{"formula": "zinc-blende GaAs", "sg": "F-43m, #216", "case": "Ti interstitial defect", "xc": "r²SCAN with HSE06 band edges", "remark": "a lower state may be missing", "ZPL position for electron capture by a center of charge +2 [eV]": 0.92, "lattice relaxation energy for electron capture by the +2 charge state [eV]": 0.11, "mean phonon energy ħω for electron capture at q = +2 [meV]": 26, "HR factor S, lower limit (e⁻ capture, charge state +2)": 4.2, "classical barrier for nonradiative electron capture in the +2 charge state [eV]": 1.53, "emission linewidth at 300 K for electron capture by the +2 charge state [eV]": 0.18}
{"formula": "monoclinic HfO2", "case": "substitutional Si impurity at the O site, 4e site, 3 Hf + 1 O neighbors, mean distance 2.19 Å", "xc": "r²SCAN with HSE06 band edges", "ZPL position for electron capture by a center of charge +3 [eV]": 2.89, "lattice relaxation energy for electron capture by the +3 charge state [eV]": 1.13, "mean phonon energy ħω for electron capture at q = +3 [meV]": 47, "HR factor S, lower limit (e⁻ capture, charge state +3)": 24.1, "classical barrier for nonradiative electron capture in the +3 charge state [eV]": 0.68, "emission linewidth at 300 K for electron capture by the +3 charge state [eV]": 0.64}
{"formula": "α-Al2O3", "sg": "R-3c", "case": "interstitial H", "xc": "r²SCAN with HSE06 band edges", "ZPL energy for hole capture by the -1 charge state [eV]": 5.09, "reorganisation energy λ for hole capture by a centre of charge -1 [eV]": 2.25, "average phonon energy ⟨ħω⟩ for hole trapping at a defect of charge -1 [meV]": 67, "lower bound on the electron–phonon coupling strength (Huang–Rhys S) for hole capture at defect charge -1": 33.4, "classical barrier height Eb for nonradiative h⁺ capture at q = -1 [eV]": 0.89, "photoluminescence linewidth at 300 K for recombination of a valence-band hole with the defect in charge state -1 [eV]": 0.99}
{"formula": "cubic Y2O3", "sg": "Ia-3", "case": "Ir on Y's site, on the 8a site with 6 O neighbours at a mean 2.28 Å", "xc": "r²SCAN with HSE06 band edges", "ZPL position for electron capture by a center of charge +1 [eV]": 3.05, "lattice relaxation energy for electron capture by the +1 charge state [eV]": 0.85, "mean phonon energy ħω for electron capture at q = +1 [meV]": 68, "HR factor S, lower limit (e⁻ capture, charge state +1)": 12.3, "classical barrier for nonradiative electron capture in the +1 charge state [eV]": 1.44, "emission linewidth at 300 K for electron capture by the +1 charge state [eV]": 0.61}